Computed values

At the r2SCAN+rVV10 level, a free-standing (101) film of 4 cation layers cut from anatase (I41/amd) TiO2 (at +2% biaxial strain, bare) (remark: not checked against measurements; these methods wrongly put other TiO2 phases below rutile) shows an energy relative to the bulk rutile (P42/mnm) phase without strain of 297.2 meV per cation and an energy of the equally strained crystal that it was cut from relative to the bulk rutile (P42/mnm) phase without strain of 20.8 meV per cation.